ligand-exchange pathway from Si(OCH3)4 + Si2H6 to SiH(OCH3)3 + CH3OSiH2SiH3 in the gas phase by ωB97M-V//ωB97X-D3(BJ) (remark: not checked against measurements) → activation enthalpy at 298 K (from separated reactants, singlet path) 106.4 kJ/mol